Computed values

* ScAgCrWO₈ [I4̄m2]: r2SCAN+rVV10 theoretical band gap 0.62 eV
* Si₈C₇Ge [F4̄3m], B-on-C substitution (site 2 of 2), sublattice concentration 1/28: rMS-RPBEl theoretical gap between the highest occupied and lowest unoccupied levels 0.000 eV
* HfCu₈In₃ [Cm], Sn-on-In substitution (next to 12 Cu, 3 Hf and 1 In), sublattice concentration 1/9: optPBE-vdW (remark: doubtful: it includes the strain energy of another functional's geometry) substitutional energy 0.28 eV
* TiTa₂Te₄ [C2/m], (110) surface plane, 3.5 Å thick film: hybrid DFT (HSE06) maximum site-projected spin moment 1.531 μB
* sodalite-type Cd₄Al₆O₁₂S: evGW@r2SCAN theoretical largest Eg near the Fermi energy 5.567 eV, theoretical gap between the highest occupied and lowest unoccupied levels 5.567 eV
* Cs4BeAs2 [R-3m]: DFT (PBEsol) K0 14 GPa
* HgIn₄P₄S [R3m]: PET-MAD-S 1.6 (machine-learned potential) C44 23.60 GPa, ν_VRH 0.312, polycrystalline longitudinal sound velocity 4.330 km s⁻¹, shear sound speed (polycrystalline) 2.265 km s⁻¹, Debye temperature from elastic constants 255.4 K
* Ga₅N₄As [R3m], C-on-N substitution (site 2 of 4), sublattice concentration 1/16: HSE03 density of states within about 0.4 eV of the Fermi energy 0.053 states/eV per atom
* LaTeSe₂O [P4/nmm], (100) surface plane, 4.1 Å thick film: DFT (r2SCAN) average nearest-neighbour interatomic distance 2.427 Å, separation of the film's two opposite outermost atomic planes 4.769 Å, separation of the closest pair of atoms 2.274 Å
* ordered HgS₀.₂₅Se₀.₅Te₀.₂₅ [P1]: DFT (PBEsol) theoretical gap between the highest occupied and lowest unoccupied levels 0.000 eV
* ZrMn₆AlSn₅ [P6̄m2]: DFT (PBEsol) net magnetic moment μ 0.93 Bohr magnetons per atom
* strontium titanium oxide [R3̄c], neutral vacancy on the O sublattice, supercell size: 40 atoms, reference: pure elements: hybrid DFT (HSE06) (remark: doubtful: it includes the strain energy of another functional's geometry) formation energy E_f 5.88 eV
* CoRhNi₄Si₆ [I4/mmm]: DFT (PBEsol) volume 11.2 Å^3/atom
* TiCo [Cmcm], (001) surface, 7.9 Å film: hybrid DFT (HSE06) density of states within about 0.2 eV of the Fermi energy 0.385 states/eV per atom
* MnAu₄Ag [P4/mmm], (110) surface plane, 9.5 Å thick film: DFT (PBEsol) (remark: not the ground state) net magnetic moment μ 0.71 Bohr magnetons per atom
* PbAl2ZrO6 [P-3m1], (11-20) surface, 5.2 Å film: hybrid DFT (HSE06) EA 2.33 eV
* PbCd₂Se₃ [C2/c], (010) surface plane, 18.5 Å thick film: hybrid DFT (HSE06) E_surf 0.28 J m⁻²
* Mo₈P₅ [Pm], neutral vacancy on the Mo sublattice (site 5 of 8), 26 atoms/cell: hybrid DFT (HSE06) density of states within about 0.4 eV of the Fermi energy 0.437 states/eV per atom
* PtNi₃Cu₂Al₄ [P3m1]: DFT (LDA) density of states within about 0.2 eV of the Fermi energy 0.507 states/eV per atom
* BaRuRhP₂ [I4̄m2], (100) surface plane, 7.9 Å thick film: DFT (LDA) workfunction 4.32 eV
* Pt₂CuIn [I4/mmm], (100) surface plane, 4.0 Å thick film: DFT (r2SCAN) average nearest-neighbour interatomic distance 2.662 Å, separation of the film's two opposite outermost atomic planes 2.533 Å, separation of the closest pair of atoms 2.615 Å
* InSbS₃ [C2/m], isolated sheet, 1 ML: TASK valence band maximum below the vacuum level 6.06 eV
* CsCuAs [C2/m], (010) surface plane, 6.2 Å thick film: DFT (LDA) E_surf 0.67 J m⁻²
* K3Ag5F8 [Amm2]: DFT (r2SCAN) (remark: doubtful) directionally averaged hole effective mass (harmonic mean) 2.553 m0
* BeBr2 [Ibam], Se substituting for Br, 25% Se: r2SCAN+D3(BJ) cell parameter a 5.119 Å, unit-cell edge length b 10.72 Å, unit-cell parameter c 5.524 Å, average nearest-neighbor distance at the 2-coordinate dopant site 2.193 Å
* LuPd2Au2 [C2/m]: DFT (r2SCAN) volume 17.6 Å^3/atom
* CdSn₂O₂Br₂ [C2/m], isolated sheet, 1 ML: r2SCAN-L EA 3.23 eV
* dimolybdenum nitride [Pmmn]: DFT (LDA) density of states within about 0.4 eV of the Fermi energy 0.425 states/eV per atom
* Ba₂MgAg₃Sn₄ [P4̄m2], neutral vacancy on the Ag sublattice (5-fold site), 30 atoms/cell: HSEsol density of states within about 0.4 eV of the Fermi energy 0.403 states/eV per atom
* ThPo₂Br₂ [C2/m], (110) surface plane, 11.8 Å thick film: DFT (r2SCAN) workfunction 5.25 eV
* Sn₃C₅ [P4̄3m]: DFT (r2SCAN) density ρ 6.655 g cm⁻³, average nearest-neighbour interatomic distance 1.862 Å, cell parameter a 4.700 Å, C–neighbour distance averaged over the 4 closest atoms 1.978 Å
* Ti2SnN [P63/mmc], (11-20) surface, 6.3 Å film: hybrid DFT (HSE06) theoretical band gap 0.00 eV